Computed values

HSE06 run on cubic Ra2CaPtO6 [Fm-3m, no. 225], neutral Ra on the Ca site, 40-atom cell, chemical potentials of the pure elements (remark: doubtful: it includes the strain energy of another functional's geometry) finished: defect formation energy = 3.5 eV
HSE06 run on tetragonal Zn2SiGeP4 [I-4, no. 82], neutral Zn-site vacancy (site 2 of 2), 40-atom cell, chemical potentials of the pure elements (remark: doubtful: it includes the strain energy of another functional's geometry) finished: defect formation energy = 4.0 eV
HSE06 run on monoclinic InAl5N4P2 [Cm, no. 8], neutral O at an interstitial site, 36-atom cell, chemical potentials of the pure elements (remark: doubtful: it includes the strain energy of another functional's geometry) finished: defect formation energy = -1.8 eV
AM05 run on triclinic MgPb6S7 [P-1, no. 2], neutral Li at an interstitial site, 28-atom cell, chemical potentials of the pure elements (remark: doubtful: it includes the strain energy of another functional's geometry) finished: defect formation energy = -0.3 eV
MACE-MPA-0 (machine-learned potential) run on NbTi5O12 [C2/m], neutral Ti vacancy (site 3 of 3), 36-atom cell, from the pure elements finished: defect formation energy = 8.0 eV
r²SCAN run on tetragonal CaCu6Si2 [P4/mmm, no. 123], neutral Si on the Cu site (6-fold site), 36-atom cell, chemical potentials of the pure elements finished: defect formation energy = 0.2 eV
PBEsol run on rhombohedral CdZnSe2 [R3m, no. 160], neutral Zn-site vacancy (site 2 of 2), 32-atom cell, chemical potentials of the pure elements finished: defect formation energy = 3.1 eV
PET-MAD-S 1.6 (machine-learned potential) run on trigonal ScAgGa [P31m, no. 157], neutral H at an interstitial site, 27-atom cell, chemical potentials of the pure elements finished: defect formation energy = 0.0 eV
PET-OMat-S (machine-learned potential) run on orthorhombic SrCu2Al3 [Cmcm, no. 63], neutral Sr-site vacancy, 24-atom cell, chemical potentials of the pure elements finished: defect formation energy = 2.1 eV
HSE06 run on Pt3TeS4Se, neutral Se on the S site (site 2 of 2) in a sheet, 36-atom cell, chemical potentials of the pure elements finished: defect formation energy = 0.0 eV
MS0 run on hexagonal Ca6FeN5 [P6_3/mcm, no. 193], neutral F at an interstitial site, 24-atom cell, chemical potentials of the pure elements (remark: doubtful: it includes the strain energy of another functional's geometry) finished: defect formation energy = -4.3 eV
MACE-MPA-0 (machine-learned potential) run on tetragonal AgCuAl3 [I4mm, no. 107], neutral Cu on the Ag site, 45-atom cell, chemical potentials of the pure elements finished: defect formation energy = -0.1 eV
vdW-DF2 run on MgZn5S2Se4 [Cm], neutral Zn vacancy (site 1 of 5), 24-atom cell, from the pure elements (remark: doubtful: it includes the strain energy of another functional's geometry) finished: defect formation energy = 3.0 eV
r²SCAN run on tetragonal Cd6ZnS7 [I-4m2, no. 119], neutral S-site vacancy (site 1 of 4), 28-atom cell, chemical potentials of the pure elements finished: defect formation energy = 2.9 eV
r²SCAN run on trigonal La3AgAl3Ge2 [P31m, no. 157], neutral Al-site vacancy, 27-atom cell, chemical potentials of the pure elements finished: defect formation energy = 0.9 eV
rVV10 run on monoclinic TiPtS3Se [Cm, no. 8], neutral S-site vacancy (site 1 of 3), 36-atom cell, chemical potentials of the pure elements finished: defect formation energy = 1.4 eV
r²SCAN run on Na2CdBr4 [Cmmm], neutral Cd-on-Na antisite, 28-atom cell, from the pure elements finished: defect formation energy = 3.4 eV
PET-MAD-S 1.6 (machine-learned potential) run on tetragonal CdSb2 [I4_122, no. 98], neutral native Cd interstitial, in the cadmium-rich limit, using a cell of 24 atoms finished: defect formation energy = 0.5 eV
PBEsol run on trigonal Ba3Ru2ZnO9 [P-3m1, no. 164], neutral Ru-site vacancy, 30-atom cell, chemical potentials of the pure elements finished: defect formation energy = 6.1 eV
r²SCAN+SOC run on tetragonal SrCoSi [P4/nmm, no. 129], neutral Sr-site vacancy, 24-atom cell, chemical potentials of the pure elements finished: defect formation energy = 2.5 eV
SCAN+rVV10 run on orthorhombic Ga3AlP3As [Pmm2, no. 25], neutral As-site vacancy, 32-atom cell, chemical potentials of the pure elements (remark: doubtful: it includes the strain energy of another functional's geometry) finished: defect formation energy = 3.7 eV
r²SCAN+D3(BJ) run on Ta3CSe3, neutral Ta-site vacancy in a sheet, 28-atom cell, chemical potentials of the pure elements finished: defect formation energy = 3.8 eV
LDA run on tetragonal NiAgIn4 [P4/mmm, no. 123], neutral Ni on the Ag site, 24-atom cell, chemical potentials of the pure elements (remark: doubtful: it includes the strain energy of another functional's geometry) finished: defect formation energy = 0.1 eV
PET-OMat-S (machine-learned potential) run on Ti3TaNb2Ru6 [P-3m1], neutral Ti vacancy (site 2 of 2), 36-atom cell, from the pure elements finished: defect formation energy = 2.1 eV